First-principles data

compound; space group; system; functional; remark; result; measured
Na₂Au(100); I4/mcm, tetragonal; 11.1 Å slab; PET-MAD-S 1.6 (machine-learned potential); -; surface energy per unit area 0.43 J/m²; -
Heusler LiAg₂Sn(110); Fm3̄m, cubic; 9.3 Å slab; DFT (PBE); doubtful: it includes the strain energy of another functional's geometry; surface energy per unit area 0.56 J/m²; -
Mg2SnSiN4; I-4; (100) surface, 4.7 Å film; DFT (PBE); -; valence band maximum below the vacuum level 4.38 eV; -
Sc₆InGaAl₄N₁₂; P1̄, triclinic; -; DFT (PBE); -; electron effective mass m* 0.43 m0; -
SnSiGe2; Pmm2; neutral H interstitial, 32-atom cell, from the pure elements; DFT (PBE); doubtful; ΔEf 1.02 eV; -
tistarite (Ti₂O₃); -; -; WC; doubtful; near-Fermi-level density of states (DOS, window half-width ≈ 0.2 eV) 0.415 states/eV per atom; -
β-Si₃N₄(0001); -; 7.3 Å slab; r²SCAN+D4; -; electron affinity (EA) 3.64 eV; Si3N4 (amorphous): electron affinity 2.1 eV
KSnAs(101̄0); P6₃mc, hexagonal; 3.6 Å slab; r2SCAN meta-GGA; -; valence band maximum below the vacuum level 4.36 eV; -
SnF₄; I4/mmm, tetragonal; -; r²SCAN+rVV10; -; calculated band gap Eg 4.16 eV; -
MoPt2; -; (001) film, about 12 Å thick; r²SCAN+rVV10; -; near-Fermi-level density of states (DOS, window half-width ≈ 0.2 eV) 0.810 states/eV per atom; -
Mg₂CdZn₃O₆; P3m1, trigonal; N incorporated on the O sublattice (site 5 of 6), substituted fraction x = 1/18; DFT-LDA; doubtful: it includes the strain energy of another functional's geometry; energy of substitution 4.27 eV; -
Si₂CGe(010); Cm, monoclinic; 8.6 Å slab; DFT (PBE); -; work function φ 4.53 eV; -